Relaxed structures from a DFT study of Cr on Sn's site in SnO2 (P42/mnm)

They can include metastable forms, forms that only their symmetry keeps from distorting, and reference structures, such as a clean host or a free molecule. Many lattices were held, and may come from another functional. Learned potentials proposed many of the starting structures, and made any amorphous part.

A supercell with the defect (1 Cr, 80 O and 39 Sn atoms, net moment 2 μB), relaxed in HSE06:
120
Lattice="9.5191 -4.7596 -6.4013 -4.7596 -9.5191 6.4013 -9.5191 4.7596 -6.4013" pbc="T T T"
O 0.887 -0.89 -11.302
O 1.431 -3.286 -9.612
O -1.452 -1.448 -9.601
Sn 0 0 -9.648
O -3.276 1.444 -9.61
O -3.84 -5.692 -7.995
O -0.938 -3.845 -7.998
O 3.825 -3.834 -8.007
Sn -2.387 -2.374 -8.002
Sn 2.363 -2.378 -8.004
O -3.843 -0.915 -7.999
O 0.914 -0.919 -8.018
O -5.687 0.938 -8.009
O -3.391 -8.154 -6.402
O -1.489 -6.258 -6.401
O 3.301 -6.214 -6.401
Sn -4.762 -4.755 -6.401
Sn -0.019 -4.773 -6.401
Sn 4.751 -4.747 -6.401
O -3.305 -3.3 -6.401
O 1.441 -3.305 -6.401
O 6.199 -3.287 -6.401
O -1.46 -1.457 -6.401
O -6.224 -1.449 -6.401
Sn -4.771 0.02 -6.401
Sn 0 0 -6.401
O -8.051 1.435 -6.401
O -3.292 1.461 -6.401
O -5.646 -8.63 -4.902
O -0.933 -8.614 -4.807
O 3.848 -8.594 -4.803
Sn -7.113 -7.16 -4.813
Sn -2.412 -7.179 -4.81
Sn 2.38 -7.139 -4.801
Sn 7.171 -7.1 -4.809
O -3.84 -5.693 -4.808
O 0.912 -5.685 -4.803
O 5.692 -5.665 -4.808
O -5.671 -3.829 -4.795
O -0.938 -3.845 -4.805
O 3.825 -3.834 -4.795
Sn -7.139 -2.38 -4.8
Sn -2.387 -2.374 -4.801
Sn 2.363 -2.378 -4.798
O -8.608 -0.93 -4.795
O -3.843 -0.915 -4.803
O 0.914 -0.919 -4.785
O -5.688 0.938 -4.794
Sn -7.166 2.401 -4.813
O -1.483 -10.964 -3.209
Sn 0.001 -9.528 -3.199
Sn 4.775 -9.514 -3.201
O -3.308 -8.071 -3.2
O 1.459 -8.066 -3.203
O 6.228 -8.048 -3.212
O -6.19 -6.233 -3.211
O -1.469 -6.231 -3.213
O 3.301 -6.214 -3.203
Sn -9.518 -4.769 -3.202
Sn -4.744 -4.755 -3.2
Sn -0.016 -4.765 -3.202
Sn 4.759 -4.751 -3.199
O -8.06 -3.306 -3.198
O -3.291 -3.288 -3.189
O 1.43 -3.286 -3.19
O -10.988 -1.471 -3.189
O -6.218 -1.454 -3.198
O -1.451 -1.448 -3.202
Sn -9.535 -0.005 -3.2
Sn -4.761 0.009 -3.202
Sn 0 0 -3.155
O -3.277 1.445 -3.193
Sn 2.406 -11.92 -1.588
O 0.928 -10.457 -1.607
O -5.673 -8.601 -1.617
O -0.917 -8.604 -1.598
O 3.848 -8.589 -1.606
Sn -7.122 -7.141 -1.603
Sn -2.373 -7.145 -1.601
Sn 2.38 -7.139 -1.602
O -8.585 -5.685 -1.606
O -3.821 -5.673 -1.597
O 0.911 -5.69 -1.606
O -10.451 -3.854 -1.594
O -5.671 -3.834 -1.598
O -0.92 -3.826 -1.594
Sn -11.931 -2.419 -1.592
Sn -7.139 -2.38 -1.6
Sn 2.354 -2.359 -1.588
Sn -2.348 -2.34 -1.593
O -8.607 -0.925 -1.598
O -3.827 -0.905 -1.594
O 0.886 -0.889 -1.5
O -1.467 -10.98 0
O 3.291 -10.954 0
Sn 0.012 -9.54 0
O -3.299 -8.062 0
O 1.465 -8.07 0
O -10.959 -6.232 0
O -6.2 -6.215 0
O -1.454 -6.219 0
Sn -9.511 -4.773 0
Sn 0.002 -4.764 0
Sn -4.74 -4.747 0
O -8.061 -3.305 0
O -3.27 -3.261 0
O -1.368 -1.365 0
Cr -0.001 -0.001 -0.001
O 0.928 -10.457 1.607
O -5.673 -8.601 1.616
O -0.917 -8.604 1.598
Sn -7.122 -7.141 1.603
Sn -2.372 -7.145 1.601
O -8.585 -5.685 1.606
O -3.821 -5.673 1.597
O -0.919 -3.826 1.593
O -1.484 -10.963 3.209
O -3.308 -8.071 3.2
O -6.19 -6.233 3.211
O -5.646 -8.63 4.901
